Formula  Case  Method  Remark  Substitution energy E_sub [eV]
sperrylite (platinum diarsenide)  Co(Pt), 1 in every 8 substituted  WC  doubtful: it includes the strain energy of another functional's geometry  0.9